Simulation summary

HfO<sub>2</sub> on Al<sub>2</sub>O<sub>3</sub> (both amorphous), Hf atom (bonded to 7 O at 2.04 to 2.61 Å; 3.4 Å into the amorphous HfO2 from the interface) in a stack / PBEsol ΔSCF on HSE06 geometries (remark: atoms' shifts narrowly missed their lab check; one small model of the interface; the frozen core made Hf's shifts 21% too large in test molecules) / ΔBE(Hf 4f) vs. the amorphous HfO<sub>2</sub> interior mean 0.23 eV / initial-state (IS) term of the Hf 4f core-level shift (CLS) with the mean line inside the amorphous HfO<sub>2</sub> taken as zero 0.22 eV / Hf 4f final-state shift vs. the mean BE inside the a-HfO<sub>2</sub> layer 0.01 eV
HfO<sub>2</sub> on In<sub>2</sub>O<sub>3</sub> (both amorphous), Hf atom (bonded to 6 O at 2.03 to 2.12 Å; 2.8 Å into the amorphous HfO2 from the interface) in a stack / PBEsol ΔSCF on HSE06 geometries (remark: atoms' shifts narrowly missed their lab check; one small model of the interface; the frozen core made Hf's shifts 21% too large in test molecules) / ΔBE(Hf 4f) vs. the amorphous HfO<sub>2</sub> interior mean -0.55 eV / initial-state (IS) term of the Hf 4f core-level shift (CLS) with the mean line inside the amorphous HfO<sub>2</sub> taken as zero -0.58 eV / Hf 4f final-state shift vs. the mean BE inside the a-HfO<sub>2</sub> layer 0.03 eV